| Crystal | Symmetry | Theory | Incompressibility [GPa] |
|---|---|---|---|
| rhombohedral K2Na2P2Zn | R-3m, #166 | r²SCAN | 20 |
| orthorhombic O2S | Aea2, #41 | r²SCAN+D4 | 10 |